We ran PBEsol on LaCuOS (lanthanum copper oxysulfide) in No. 129 and found that its lattice constant a is 3.936 Å, its cell length c is 8.380 Å, its crystal density is 6.408 g/cm^3, its average nearest-neighbor distance is 2.360 Å, its min. S–1NN distance is 2.381 Å and its maximum first-shell bond length around sulfur is 2.381 Å. In the lab, LaCuOS (P4/nmm) shows a = 4, c = 8.53 Å and a density of 6.14 g/cm³ (measured density).